Simulation summary

## Cu growth on Cu(111) by thermal ALD with alternating pulses of Cu(acac)2 and CH<sub>3</sub>CH<sub>2</sub>OH, doses: 10 Pa for 2 s then 100 Pa for 10 s, with 5 s purges, acac: acetylacetonate
a mean-field microkinetic model on r²SCAN+rVV10//rev-vdW-DF2 (worse than guessing on published processes) results
remark: this model missed its lab check; the precursor already loosens a ligand as it lands; the model has no sink for the precursor's carbon, so any that stays limits growth; no growth of Cu, with solid C favoured; that may be false, as this functional puts deposition too far uphill; a gap in growth may be false, as a full layer can jam in the model
net Cu growth per cycle (400 °C): 0.027 atoms/nm²